Formula  Case  Theory  Remark  Reaction energy for filling the oxygen vacancy with ½N2 (charge state 0 → -1, Fermi level at the CBM, negative if favorable) [eV]  Reaction energy for filling the oxygen vacancy with ½N2 (charge state +2 → -1, Fermi level at the CBM, negative if favorable) [eV]
nitrogen-on-oxygen substitutional defect in InGaZnO4 (amorphous)  O site with Zn–O = 1.91 Å and In–O = 2.16, 2.16, 2.29 Å before defect formation  HSE06 (relaxed in HSE06)  a learned potential made the glass; not checked against measurements, and a related check on crystals missed; one site in one model  0.27  -0.71